Computed values

orthorhombic Cu4SiO6 (space group No. 21) by a test of r²SCAN+U's magnetic order (no splitting calculated) (remark: not an altermagnet) => mean AM spin splitting at the HSE06 level 0.000 eV